First-principles data

When Ni1 Pb1 Pr1 Rh1 Sb1 in P4/nmm is calculated with PBEsol+DMFT, the largest lasting moment of a d shell in the paramagnet is 0.128 μB, the largest instantaneous moment of a d shell is 1.174 μB and the mass enhancement of the quasiparticles is 1.145.